{"compound": "4H-carborundum", "system": "defect pair of substitutional vanadium on the silicon site and a fluorine interstitial defect, 4H polytype, charge -2, spin 1, on the hexagonal site of Si, about Cs symmetry, nucleus: V with 1 F at 1.92 Å and 4 C at 2.03 to 2.09 Å, part of the defect and with the most spin", "method": "DFT-HSE06", "N↑ − N↓ in the atom's Voronoi cell [electrons]": 1.867, "net s-electron spin within the atom's projector augmented-wave sphere [electrons]": 0.015, "N_p↑ − N_p↓ in the atom's PAW sphere [electrons]": 0.010, "N_d↑ − N_d↓ in the atom's PAW sphere [electrons]": 1.815}
{"compound": "zinc-blende SiGe", "space_group": "F-43m", "system": "Sn on Ge's site next to a vacancy of Si, an ordered alloy, charge +1, spin 1/2, about Cs symmetry, nucleus: Si with 4 Ge at 2.39 to 2.42 Å, 6.01 Å from the atom with the most spin, mean of 2 alike", "method": "DFT-HSE06", "remark": "sensitive to the k-mesh", "N↑ − N↓ in the atom's Voronoi cell [electrons]": 0.021, "net s-electron spin within the atom's projector augmented-wave sphere [electrons]": 0.001, "N_p↑ − N_p↓ in the atom's PAW sphere [electrons]": 0.009, "N_d↑ − N_d↓ in the atom's PAW sphere [electrons]": 0.001}
{"compound": "monoclinic zirconium oxide", "system": "(La_{Zr} + Sc_{Zr}) complex, charge -1, spin 1/2, about C1 symmetry, nucleus: Sc with 7 O at 2.03 to 2.66 Å, part of the defect, 2.04 Å from the atom with the most spin", "method": "PBEsol on HSE06 geometries", "remark": "this charge is never the stable one", "N↑ − N↓ in the atom's Voronoi cell [electrons]": -0.008}
{"compound": "alpha-quartz silicon dioxide", "system": "(Hf_{Si} + Sn_{Si}) complex, charge -1, spin 1/2, about C1 symmetry, nucleus: Hf with 4 O at 1.87 to 1.94 Å, part of the defect, 3.49 Å from the atom with the most spin", "method": "r2SCAN on HSE06 geometries", "remark": "a lower, rearranged state exists", "N↑ − N↓ in the atom's Voronoi cell [electrons]": 0.002}
{"compound": "rutile stannic oxide", "space_group": "P4₂/mnm", "system": "Sc_{Sn} defect, charge +1, spin 1, about C2v symmetry, nucleus: Sn with 6 O at 2.06 to 2.08 Å, 3.61 Å from the atom with the most spin, mean of 4 alike", "method": "PBEsol on HSE06 geometries", "remark": "not a gapped ground state in this method", "N↑ − N↓ in the atom's Voronoi cell [electrons]": -0.001}
{"compound": "ordered Hf₀.₅Zr₀.₅O₂", "space_group": "Pc", "system": "(F_{O} + Ti_{Hf}) complex, polar orthorhombic phase, Hf and Zr in alternate (001) planes, charge 0, spin 1/2, on the O site with 2 Hf and 1 Zr at a mean 2.11 Å, about C1 symmetry, nucleus: Hf with 7 O at 2.02 to 2.29 Å, 3.72 Å from the atom with the most spin", "method": "PBEsol on HSE06 geometries", "N↑ − N↓ in the atom's Voronoi cell [electrons]": 0.004}
{"compound": "sinoite (disilicon dinitride oxide)", "system": "Cr_{Si} defect, charge -2, spin 2, about C1 symmetry, nucleus: Si with 1 O at 1.65 Å and 3 N at 1.65 to 1.76 Å, 3.03 Å from the atom with the most spin", "method": "r2SCAN on HSE06 geometries", "N↑ − N↓ in the atom's Voronoi cell [electrons]": 0.015}
{"compound": "monoclinic hafnium dioxide", "space_group": "P2₁/c", "system": "(Mg_{Hf} + Cuᵢ) complex, charge 0, spin 1/2, about C1 symmetry, nucleus: Cu with 4 O at 1.90 to 1.95 Å, 1 Mg at 2.46 Å and 1 Hf at 2.65 Å, part of the defect and with the most spin", "method": "r2SCAN on HSE06 geometries", "N↑ − N↓ in the atom's Voronoi cell [electrons]": 0.592}
{"compound": "hexagonal La2O3", "space_group": "P-3m1", "system": "Zr on La's site next to interstitial H, charge +1, spin 1/2, about C1 symmetry, nucleus: La with 7 O at 2.35 to 2.73 Å, 3.44 Å from the atom with the most spin", "method": "PBEsol on HSE06 geometries", "remark": "this charge is never the stable one", "N↑ − N↓ in the atom's Voronoi cell [electrons]": 0.015}
{"compound": "zinc-blende GaP", "space_group": "F-43m", "system": "S on P's site next to a vacancy of Ga, charge 0, spin 1, about C3v symmetry, nucleus: Ga with 4 P at 2.34 to 2.37 Å, 2.34 Å from the atom with the most spin, mean of 3 alike", "method": "r2SCAN on HSE06 geometries", "N↑ − N↓ in the atom's Voronoi cell [electrons]": 0.004}
{"compound": "hafnon (hafnium orthosilicate)", "system": "Mn_{Hf} defect, charge +2, spin 5/2, about Cs symmetry, nucleus: Mn with 6 O at 1.85 to 2.07 Å, part of the defect and with the most spin", "method": "PBEsol on HSE06 geometries", "N↑ − N↓ in the atom's Voronoi cell [electrons]": 2.747}
{"compound": "β-trisilicon tetranitride", "system": "(B_{Si} + Ti_{Si}) complex, charge 0, spin 1/2, about Cs symmetry, nucleus: Si with 4 N at 1.70 to 1.78 Å, 1.78 Å from the atom with the most spin", "method": "DFT-HSE06", "N↑ − N↓ in the atom's Voronoi cell [electrons]": 0.005, "net s-electron spin within the atom's projector augmented-wave sphere [electrons]": -0.003, "N_p↑ − N_p↓ in the atom's PAW sphere [electrons]": -0.006, "N_d↑ − N_d↓ in the atom's PAW sphere [electrons]": 0.006}